Computed values

Crystal; System; Method; Remark; Result
P on Si's site with added H near the interface of nitrided SiO2 on the polar faces of 4H-SiC; 5.8 Å into the 4H-SiC from interface 1, the Si face, (0001), of 4H-SiC against nitrided SiO2; HISS; "one site in one model; not checked against measurements"; "binding energy with respect to atomic H (positive = exothermic binding), q = +1 → +1 -0.36 eV; H binding energy Eb (free-atom reference, positive if bound, EF at 4H-SiC midgap) -0.02 eV; BE w.r.t. free H atom (positive = bound, EF at 4H-SiC CB edge) 1.81 eV"
Hf substituting for Zn, with H added, near the a-Al₂O₃/a-InGaZn₄O₇ interface; within non-crystalline InGaZn₄O₇, 2.3 Å from interface no. 1; HISS; "one site in one model; its depth differs with its charge; not checked against measurements"; "binding energy Eb referenced to an isolated H atom, positive for a bound state, for the Fermi level at the valence band maximum of amorphous InGaZn₄O₇ 5.13 eV; hydrogen binding energy (positive when bound, relative to the free atom) for a midgap Fermi level in amorphous InGaZn₄O₇ 3.43 eV"
C on As's site with added H near the interface of Al2O3 on As-terminated In0.5Ga0.5As(001); 3.8 Å inside the In₀.₅Ga₀.₅As from interface 1, where its top As-terminated (001) surface meets Al₂O₃; DFT (r2SCAN); "one site in one model; not checked against measurements"; "binding energy with respect to atomic H (positive = exothermic binding), q = -1 → -1 2.31 eV; binding energy relative to an isolated H atom (positive if bound) with the Fermi level at the valence band maximum of In₀.₅Ga₀.₅As 3.18 eV; binding energy relative to an isolated H atom with the Fermi level at midgap of In₀.₅Ga₀.₅As (positive = bound) 3.08 eV; BE w.r.t. free H atom (positive = bound, EF at In₀.₅Ga₀.₅As CB edge) 2.99 eV"
(V_N + H) near the interface of polar-oriented GaN with overlying SiO₂; d = 1.3 Å into GaN, interface 1: Ga-polar GaN(0001)/SiO₂; hybrid DFT (HSE06); "one site in one model; the passivant doesn't stay bonded at the defect; includes a wider rearrangement of the stack; not checked against measurements"; binding energy with respect to atomic H (positive = exothermic binding), q = -2 → -2 3.00 eV